r²SCAN+rVV10 run on InBr3 on α-cristobalite SiO2(101) with 4.9 single silanols per nm², coverage 0.61 per nm², intact (remark: this method missed its lab check; counts from the monomer, though the vapour can be largely dimers) finished: adsorption energy, defined as E(adsorbate/surface) − E(surface) − E(free adsorbate) = -1.25 eV